Within r²SCAN on HSE06 geometries, a pair made of scandium substituting for gallium and zinc substituting for gallium in wurtzite gallium mononitride (charge 0, spin 1/2, about Cs symmetry, nucleus: Ga with 4 N at 1.93 to 1.96 Å, 1.95 Å from the atom with the most spin, mean of 2 alike) is found to have a ⁶⁹Ga quadrupole coupling constant of 11.4 MHz and a net spin within the atom's Voronoi cell of -0.004 electrons.